Computed values

DFT (PBEsol) predicts that neutral V_Si in ZnMgSiO₄ (#74) (pure-element reservoirs, 28-atom supercell) has a defect formation energy of 13.9 eV.